First-principles data

- monoclinic HfO2 (P21/c) with Sr on 3.12% of its metal sites, 1.56% of its O sites vacant as charge compensation and an extra 3.12% vacant without it, stress-free, one quasi-random Hf31SrO61 cell: r²SCAN+rVV10 (remark: not checked against measurements) isotropic aggregate bulk modulus, (KV + KR)/2 171 GPa, shear modulus G (VRH) 96 GPa